Calculated properties

At the DFT (r2SCAN) level, BaMg3(CO3)4 (R32) (absolute temperature 600 K) shows a lattice heat conductivity of 1.5 W/m-K, a lattice contribution to thermal conductivity in the isotopically pure limit of 1.6 W/m-K, a lattice contribution to the thermal conductivity with 100 nm grains of 1.5 W/m-K, a phononic thermal diffusivity of 0.49 mm²/s, a constant-volume heat capacity of 3.13 MJ/(m³ K) and a heat-capacity-weighted anharmonic phonon linewidth as a percentage of frequency of 5.8.
At the DFT (r2SCAN) level, Mg3IrO6 (R-3) (at 600 K) shows a lattice heat conductivity of 2.9 W/m-K, a lattice contribution to thermal conductivity in the isotopically pure limit of 2.9 W/m-K, a lattice contribution to the thermal conductivity with 100 nm grains of 2.5 W/m-K, a phononic thermal diffusivity of 0.83 mm²/s, a constant-volume heat capacity of 3.53 MJ/(m³ K) and a heat-capacity-weighted anharmonic phonon linewidth as a percentage of frequency of 5.7.
At the DFT (r2SCAN) level, tetragonal CaWO4 (absolute temperature 300 K) shows a lattice heat conductivity of 2.9 W/m-K, a lattice contribution to thermal conductivity in the isotopically pure limit of 2.9 W/m-K, a lattice contribution to the thermal conductivity with 100 nm grains of 2.4 W/m-K, a phononic thermal diffusivity of 1.2 mm²/s, a constant-volume heat capacity of 2.40 MJ/(m³ K) and a heat-capacity-weighted anharmonic phonon linewidth as a percentage of frequency of 2.7. As measured, it has a thermal conductivity of 4.6 W/(m K) (single crystal).
According to DFT (r2SCAN), MgCdS2 (Cm) (at 300 K) has a lattice heat conductivity of 8.1 W/m-K, a lattice contribution to thermal conductivity in the isotopically pure limit of 8.3 W/m-K, a lattice contribution to the thermal conductivity with 100 nm grains of 3.9 W/m-K, a phononic thermal diffusivity of 5.2 mm²/s, a constant-volume heat capacity of 1.56 MJ/(m³ K) and a heat-capacity-weighted anharmonic phonon linewidth as a percentage of frequency of 1.3.
At the DFT (r2SCAN) level, Cd3ZnO4 (P-43m) (absolute temperature 300 K) shows a lattice heat conductivity of 11 W/m-K, a lattice contribution to thermal conductivity in the isotopically pure limit of 11 W/m-K, a lattice contribution to the thermal conductivity with 100 nm grains of 6.8 W/m-K, a phononic thermal diffusivity of 4.6 mm²/s, a constant-volume heat capacity of 2.32 MJ/(m³ K) and a heat-capacity-weighted anharmonic phonon linewidth as a percentage of frequency of 1.2.
At the DFT (r2SCAN) level, BaCuSi2O6 (I41/acd) (absolute temperature 300 K) shows a lattice heat conductivity of 1.8 W/m-K, a lattice contribution to thermal conductivity in the isotopically pure limit of 1.8 W/m-K, a lattice contribution to the thermal conductivity with 100 nm grains of 1.7 W/m-K, a phononic thermal diffusivity of 0.89 mm²/s, a constant-volume heat capacity of 2.04 MJ/(m³ K) and a heat-capacity-weighted anharmonic phonon linewidth as a percentage of frequency of 3.1.
At the r2SCAN+rVV10 level, alpha-V2O5 (absolute temperature 600 K) shows a lattice contribution to the thermal conductivity parallel to a of 5.3 W/m-K, a lattice thermal conductivity along the b axis of 3.4 W/m-K and a κL along c of 2.1 W/m-K.
At the DFT (r2SCAN) level, Ca3AlN3 (P21/c) (absolute temperature 300 K) shows a lattice heat conductivity of 3.3 W/m-K, a lattice contribution to thermal conductivity in the isotopically pure limit of 3.3 W/m-K, a lattice contribution to the thermal conductivity with 100 nm grains of 2.7 W/m-K, a phononic thermal diffusivity of 1.5 mm²/s, a constant-volume heat capacity of 2.24 MJ/(m³ K) and a heat-capacity-weighted anharmonic phonon linewidth as a percentage of frequency of 2.5.